Simulation summary

* low-density a-InGaZnO4 model with ρ = 4.75 g·cm⁻³, Ga atom (bonded to 5 O; 3.51 Å from the defect) at an O vacancy (charge 0; the missing O was bonded to 1 In, 1 Ga and 2 Zn; nearest metals Zn at 2.1 Å, Ga at 2.2 Å, In at 2.3 Å, Zn at 2.4 Å and Zn at 3.0 Å): LAK on r2SCAN geometries (remark: such values missed their lab check; a learned potential made the glass) NQCC C_Q for Ga-71 16.8 MHz